amorphous Ga-Zn mixed oxide with a molar Ga-to-Zn ratio of 1:1, O atom (bonded to 2 Ga and 1 Zn; 3.36 Å from the defect) at interstitial H (charge +1; as a hydroxyl; nearest metals Zn at 2.3 Å, Ga at 2.3 Å, Zn at 2.4 Å, Ga at 2.6 Å and Ga at 2.6 Å) | r2SCAN meta-GGA (remark: not checked against measurements; a learned potential made the glass; without the cell's charged background, about 0.2 eV higher per unit of positive charge; with the core hole its sign may differ) | initial-state O 1s binding-energy shift (relative to its element's mean in the defect-free film): -0.43 eV | initial-state O 1s binding-energy shift (relative to the same atom without the defect): 0.10 eV
breaking of the silicon–nitrogen bond of Si(CH3)3-NHSiH3, a cluster mimicking SiCN, by the F⁻ anion with the NH4⁺ cation in water, associative reaction path, 1 M etchant as a preformed complex, 3 added explicit waters | r2SCAN-D4/SMD//B3LYP-D4 (remark: this method missed its lab check; in ωB97M-V/SMD it lies below a neighboring minimum, so is no barrier from that side) | Gibbs energy of the second transition state relative to the separated reactants (Si-N breaks, 25 °C): 41.6 kJ/mol